First-principles data

formula & space group & case & theory & remark & surface energy [J/m2] \\
\hline
LaCN$_{2}$F(110) slab & P2$_{1}$/m & d$_{slab}$ = 6.3 Å & HSE06 & - & 0.4 \\
VW$_{2}$Si$_{6}$(010) slab & Immm & d$_{slab}$ = 3.9 Å & r2SCAN+rVV10 & doubtful: it includes the strain energy of another functional's geometry & 2.7 \\